Calculations on KGaSnS4 (I-4) (under biaxial strain of -0.75% in the (001) plane) with DFT (LDA) yield a volume of 26.1 Å³/atom.